When trigonal TlHgScF₆ (space group P312) is calculated with r²SCAN, the energy separation between the two highest valence bands is 0.93 eV.
When monoclinic KLiBeH₄ (space group P2₁/m) is calculated with r²SCAN, the energy separation between the two highest valence bands is 0.00 eV.